G₀W₀@r²SCAN (with r²SCAN's spin-orbit coupling added) gives In2Te3Se2 [#8] a computed spin-orbit-corrected G0W0 minimum direct gap of 2.03 eV and a computed G₀W₀+SOC gap difference Eg(direct) − Eg(fundamental) of 0.13 eV.
G₀W₀@r²SCAN (with r²SCAN's spin-orbit coupling added) predicts that B8 MgTe has a computed spin-orbit-corrected G0W0 minimum direct gap of 3.16 eV and a computed G₀W₀+SOC gap difference Eg(direct) − Eg(fundamental) of 1.32 eV.
G₀W₀@r²SCAN (with r²SCAN's spin-orbit coupling added) predicts that NbBaO2N [#26] has a computed spin-orbit-corrected G0W0 minimum direct gap of 3.04 eV and a computed G₀W₀+SOC gap difference Eg(direct) − Eg(fundamental) of 0.06 eV.
G₀W₀@r²SCAN gives theta-Al2O3 [#12] a computed spin-orbit-corrected G0W0 minimum direct gap of 8.44 eV and a computed G₀W₀+SOC gap difference Eg(direct) − Eg(fundamental) of 0.37 eV.
G₀W₀@r²SCAN (with r²SCAN's spin-orbit coupling added) predicts that NaIO3 [R3c] has a computed spin-orbit-corrected G0W0 minimum direct gap of 4.92 eV and a computed G₀W₀+SOC gap difference Eg(direct) − Eg(fundamental) of 0.00 eV.
G₀W₀@r²SCAN (with r²SCAN's spin-orbit coupling added) gives PbSr3Se2S2 [#123] a computed spin-orbit-corrected G0W0 minimum direct gap of 1.13 eV and a computed G₀W₀+SOC gap difference Eg(direct) − Eg(fundamental) of 0.00 eV.
G₀W₀@r²SCAN (with r²SCAN's spin-orbit coupling added) predicts that Ga2InCa2GeSi2O12F [#11] has a computed spin-orbit-corrected G0W0 minimum direct gap of 6.28 eV and a computed G₀W₀+SOC gap difference Eg(direct) − Eg(fundamental) of 0.00 eV.
G₀W₀@r²SCAN (with r²SCAN's spin-orbit coupling added) predicts that Sr2SnO4 (strontium tin oxide) [#64] has a computed spin-orbit-corrected G0W0 minimum direct gap of 5.36 eV and a computed G₀W₀+SOC gap difference Eg(direct) − Eg(fundamental) of 0.11 eV.